Calculated properties

HSE06 run on diamond cubic Si (space group Fd-3m), substitutional Ni, charge state -1, 1 unpaired electron (remark: rough, as its electronic state depends on the k-points) finished: distance from Ni to Si (the 3 nearest Si) = 2.24 Å, stretching force constant between Ni and Si (the 3 nearest Si) = 6.7 eV/Å², distance from Ni to Si (the 4th nearest Si) = 2.24 Å, stretching force constant between Ni and Si (the 4th nearest Si) = 7.5 eV/Å²